{"compound": "Hf3TiO8", "space_group": "I-42m", "system": "neutral H interstitial, 24-atom cell", "method": "HSE06+D3(BJ)-ATM", "calculated widest DOS gap near the Fermi level E_F [eV]": 3.605, "calculated HOMO-LUMO energy gap ΔE_HL [eV]": 0.567, "net μ_spin per cell [μB]": 1, "maximum spin magnetic moment on a single atom [μB]": 0.637}
{"compound": "WAl5", "space_group": "P6322", "method": "r2SCAN+rVV10", "average DOS within approximately ±0.4 eV of the Fermi level [states/eV per atom]": 0.175}
{"compound": "CdPbSSe", "space_group": "R3m", "system": "(11-20) surface, 4.2 Å film", "method": "PBEsol", "mean nearest-neighbour distance [Å]": 2.568, "height difference between the highest and lowest nuclei in the film [Å]": 2.168, "min. internuclear distance [Å]": 2.470}
{"compound": "ordered Ge0.75Si0.25", "space_group": "R3m", "system": "(11-20) surface, 4.0 Å film, hydrogen-capped", "method": "PBEsol", "surface energy referenced to the bulk and molecular H2 [J/m²]": 0.299}